(100) PdFeOTe surface (P4/nmm), slab thickness = 7.7 Å by HSE06 => magnetic moment per atom 0.97 μB per atom
Co3Ag2Cu2 (I4mm), (100) surface, 4.0 Å film by HISS => magnetic moment per atom 0.86 μB per atom
(010) K2AuCoO4 surface (Amm2), slab thickness = 11.1 Å by HSE06 => magnetic moment per atom 0.25 μB per atom
FePd2Zn (P4/mmm) by HSE12s => magnetic moment per atom 0.92 μB per atom
MnFe5Ni (I4mm) by PBEsol (remark: doubtful) => magnetic moment per atom 1.35 μB per atom
(11-20) Co4PtNi2 surface (R3m), slab thickness = 6.4 Å by LDA => magnetic moment per atom 1.25 μB per atom
(11-20) vanadium(II) sulfide surface (P-6m2), slab thickness = 10.9 Å by r2SCAN (remark: doubtful) => magnetic moment per atom 0.28 μB per atom
(101) rutile vanadium(IV) oxide surface (P4_2/mnm), slab thickness = 4.8 Å by HSE06 => magnetic moment per atom 0.33 μB per atom